{"compound": "intermetallic Zr5ScRu2Pt4", "space_group": "I4mm, No. 107", "method": "rev-vdW-DF2", "DOS within ~0.4 eV of E_F [states/eV per atom]": 0.723}
{"compound": "ZrMo2N3 (zirconium molybdenum nitride)", "space_group": "R32, No. 155", "method": "optB88-vdW", "DOS within ~0.4 eV of E_F [states/eV per atom]": 0.496}
{"compound": "AlBiSe2", "space_group": "C2/c", "method": "DFT-r2SCAN", "DOS within ~0.4 eV of E_F [states/eV per atom]": 0.117, "highest Γ-point phonon frequency of the simulation cell [1/cm]": 363.0}
{"compound": "B5N3P2", "space_group": "Cm, No. 8", "method": "GFN1-xTB (tight binding)", "remark": "doubtful", "DOS within ~0.4 eV of E_F [states/eV per atom]": 0.126}
{"compound": "stannite-type Cu2MnGeSe4", "method": "DFT (LDA)", "DOS within ~0.4 eV of E_F [states/eV per atom]": 0.209, "spin polarization near the Fermi level [%]": 13.14, "maximum local spin moment [μB]": 3.981}
{"compound": "CrNiSe2 (chromium nickel selenide)", "space_group": "P-31m, No. 162", "method": "PBEsol+SOC", "remark": "not the ground state", "DOS within ~0.4 eV of E_F [states/eV per atom]": 0.716, "maximum local spin moment [μB]": 2.950, "maximum absolute site-resolved orbital moment m_orb [μB]": 0.016}
{"compound": "Ti4NbS5Se5", "space_group": "P3m1", "method": "optB88-vdW", "DOS within ~0.4 eV of E_F [states/eV per atom]": 0.414}
{"compound": "Ba2Ga2AlSi (barium gallium aluminum silicide)", "space_group": "P-4m2, No. 115", "method": "PBEsol+D3(BJ)", "DOS within ~0.4 eV of E_F [states/eV per atom]": 0.481}
{"compound": "ordered SnSSe0.5Te0.5", "space_group": "P1, No. 1", "method": "rVV10", "DOS within ~0.4 eV of E_F [states/eV per atom]": 0.275, "highest Γ-point phonon frequency of the simulation cell [1/cm]": 266.7}
{"compound": "Cu4Ni2Sn3Sb3 (copper nickel tin antimonide)", "space_group": "R32, No. 155", "system": "+1% (11-20) biaxial strain", "method": "DFT-PBEsol", "DOS within ~0.4 eV of E_F [states/eV per atom]": 0.407, "E(ε) − E(0) [meV atom⁻¹]": 1.750, "mean in-plane stress (negative in compression) [GPa]": 1.453}
{"compound": "ordered YScSe0.5S1.5", "space_group": "Pm, No. 6", "method": "DFT (LDA)", "DOS within ~0.4 eV of E_F [states/eV per atom]": 0.453}
{"compound": "GeSi5C5Sn", "space_group": "P3m1, No. 156", "method": "TM", "DOS within ~0.4 eV of E_F [states/eV per atom]": 0.126}
{"compound": "intermetallic FeAl2", "space_group": "Fmmm, No. 69", "method": "DFT-r2SCAN", "remark": "doubtful", "DOS within ~0.4 eV of E_F [states/eV per atom]": 0.333, "highest Γ-point phonon frequency of the simulation cell [1/cm]": 439.4, "maximum local spin moment [μB]": 1.549}
{"compound": "TaW2MoSi8 (tantalum tungsten molybdenum silicide)", "space_group": "Pmmm, No. 47", "method": "r2SCAN+D3(BJ)", "DOS within ~0.4 eV of E_F [states/eV per atom]": 0.197}
{"compound": "Ca2Ni4B4ON", "space_group": "Cmmm", "method": "BEEF-vdW", "DOS within ~0.4 eV of E_F [states/eV per atom]": 0.400}
{"compound": "SrCu2Si2 (strontium copper silicide)", "space_group": "Fmmm, No. 69", "method": "DFT-PBEsol", "DOS within ~0.4 eV of E_F [states/eV per atom]": 0.333, "modulus of rigidity (Hill average) [GPa]": 61.70, "aggregate Young's modulus Y (VRH) [GPa]": 152.1, "ν_H": 0.232, "polycrystalline longitudinal elastic wave velocity v_l [km/s]": 5.761, "S-wave velocity of the polycrystalline material [km/s]": 3.402}